First-principles data

transition-state theory on r2SCAN+rVV10 run on non-crystalline TiO2 with 4.1 surface OH groups per square nanometer, reaction O-H* + SiMe2(NMe2)2 → O-SiMe2(NMe2)* + HNMe2 (SiMe2(NMe2)2 = bis(dimethylamino)dimethylsilane), 1.46 nm² cell, gas at 10 Pa (remark: this method missed its lab check on sticking probabilities; one patch of a glass that a learned potential made; the saddle may be that of another motion) finished: Arrhenius activation energy of the reaction from the adsorbed state (250 °C) = 0.42 eV, log10 of the prefactor of the reaction from the adsorbed state in s⁻¹ (250 °C) = 11.4, log10 of the rate constant of the reaction from the adsorbed state in s⁻¹ (250 °C) = 7.4, log10 of the reverse rate constant in s⁻¹ (250 °C) = -1.2, log10 of the reaction probability per collision (250 °C) = -1.5
PBEsol on HSE06 geometries run on wurtzite AlN [No. 186], Si_N center, charge +2, spin 3/2, about C3v symmetry, nucleus: N with 4 Al at 1.86 to 1.91 Å, 2.94 Å from the atom with the most spin, mean of 3 alike finished: isotropic ¹⁴N hyperfine coupling a = 4.96 MHz, axial ¹⁴N hyperfine coupling b (A∥ = a + 2b) = 1.81 MHz, quadrupole coupling eQVzz/h of ¹⁴N = -0.29 MHz, net spin on the atom (in its Voronoi cell) = 0.108 electrons
binary-encounter-Bethe (BEB) theory on Hartree-Fock orbitals with an ωB97M-V threshold run on gaseous i-C3F7I, name: heptafluoro-2-iodopropane (remark: not checked against measurements) finished: peak total electron-impact ionization cross section = 14.4 Å², electron energy at the peak of the ionization cross section = 102 eV
detailed balance with unit sticking on optB88-vdW//rev-vdW-DF2 run on SiCl3N(CH3)2 on CsCl-structured RuSi(110), mixed Ru/Si termination (remark: the same calculation in rev-vdW-DF2 missed its lab check on binding energies) finished: log10 of the desorption rate constant in s⁻¹ (200 °C) = 9.3, log10 of the desorption rate constant in s⁻¹ (300 °C) = 10.6, log10 of the desorption rate constant in s⁻¹ (400 °C) = 11.5
r²SCAN run on isolated Na atom dissolved in a-SiOₓ of composition x = 1.5, charge +1, mean over cells (remark: the glass is a bond-switching model) finished: net spin moment (at the start of migration) = 0 μB, distance from Na to its nearest atom (at the start of migration) = 2.46 Å, strain energy of the glass (at the start of migration) = 0.38 eV
r²SCAN run on amorphous In-Zn-O with In:Zn = 1:3, Zn atom (bonded to 4 O; 2.84 Å from the defect) at an O vacancy (charge +2; the missing O was bonded to 1 In and 4 Zn; nearest metals Zn at 2.0 Å, Zn at 2.0 Å, In at 2.3 Å, Zn at 2.8 Å and Zn at 2.9 Å) (remark: such values missed their lab check; a learned potential made the glass) finished: quadrupole coupling C_Q of ⁶⁷Zn = 23.6 MHz, field-gradient asymmetry η = 0.53
ωB97M-V/SMD//B3LYP-D4 run on aqueous cleavage of the Y-O bond of Y(OH)2(H2O)-OSi(OH)3 (a cluster model of a silicate of Y) by acid hydrolysis with H3O⁺, 3 further explicit waters, etchant at 1 mol/L, hydrolysis (remark: this method missed its lab check; includes the metal's uptake of water; the metal may hold too few waters; forms with a further bridge, which can be much lower, were left out) finished: electronic energy of the reactant complex relative to the separated reactants = -170.9 kJ/mol, electronic energy of the transition state relative to the separated reactants (Y-O breaks) = -132.5 kJ/mol, electronic energy of the product complex relative to the separated reactants = -141.4 kJ/mol
RPBE//rev-vdW-DF2 run on the reaction Ti(N(CH3)2)4(g) + 3 Al(CH3)3(g) → Al3Ti(s) + 4 CH3NCH2(g) + 5/2 C2H6(g) + 4 CH4(g) (remark: this method missed its lab check, putting depositions too far uphill) finished: electronic reaction energy = -0.27 eV, reaction free energy with each gas at 1 bar (200 °C) = -3.66 eV, reaction free energy with each gas at 1 bar (300 °C) = -4.33 eV, reaction free energy with each gas at 1 bar (400 °C) = -4.99 eV
B2GP-PLYP-D3(BJ)//ωB97X-D3(BJ) run on reaction PH(SiH3)(g) → P(SiH3)(g) + H(g) (remark: not checked against measurements) finished: bond dissociation energy at 0 K = 3.17 eV
HSE06 on r2SCAN geometries run on germanium (space group Fd-3m) substitutionally doped with thallium to 6.8×10²⁰ atoms/cm³ (1.56 atomic percent), periodic array of neutral dopants, at the undoped r2SCAN lattice, no spin-orbit coupling, conduction band edge taken at L (remark: this method missed its lab check) finished: rise of the absorption edge (undoped host with as many holes in rigid bands) = 0.598 eV, optical effective mass (undoped host with as many holes in rigid bands) = 0.291 m_e, unscreened plasma energy (undoped host with as many holes in rigid bands) = 1.80 eV
BEEF-vdW on rev-vdW-DF2 geometries run on bare W(110), ordered monolayer of the phosphonic acid C10H6F17O3P (R-PO(OH)2 → RPO3H* + ½ H2, R = 1H,1H,2H,2H-perfluorodecyl), 2.36 molecules per nm², 1 per cell (remark: this kind of calculation missed its lab check; such changes were mostly too negative) finished: change in work function on coating = -1.79 eV
HSE06 on r2SCAN geometries run on a-InGaZnO4 (cooling rate 3 K/ps), O atom (bonded to 3 In and 1 Ga at 1.90 to 2.27 Å), defect-free, quenched sample 3 (remark: such values missed their lab check; a learned potential made the glass) finished: quadrupole coupling C_Q of ¹⁷O = -2.92 MHz
transition-state theory on rev-vdW-DF2//r2SCAN+rVV10 run on bare Ru(0001), bis(ethylcyclopentadienyl)ruthenium adsorbed on a full inhibitor layer of C6H6 (bound by C6H6 → C6H6*; 2.5 per nm²), less one molecule per cell,, 1.57 nm² cell, gas at 10 Pa (remark: not checked against measurements; with estimated vibrations) finished: log10 of the equilibrium fractional coverage by the intact molecule, ignoring reactions (250 °C) = -7.8
r²SCAN run on wz-Zn0.67Mg0.33O with In and compensating vacancies on 8.33% and 4.17% of the cation lattice sites, respectively, stress-free, one quasi-random Zn26Mg16In4O48 cell (remark: the same calculation in HSE06 missed its lab check) finished: calculated band gap (counting any defect levels) = 1.67 eV
rev-vdW-DF2 run on Mn on W's site beside a vacancy of Se in free-standing monolayer 2H-WSe2 (remark: its spin or shape changed in this method; such values missed their lab check) finished: transition level above valence band (-1/-2) = 2.24 eV, transition level below conduction band (-1/-2) = -0.64 eV, transition level relative to the vacuum level (-1/-2) = -3.07 eV
r2SCAN+rVV10 run on Si(OEt)4 adsorbed on β-Si3N4(0001) with 6.0 OH and 6.0 NH per nm², coverage 0.67 per nm², intact (remark: the surface is metastable, as it has a lower form) finished: net Bader charge on the adsorbate = 0.07 e, vacuum level shift on adsorption = -1.53 eV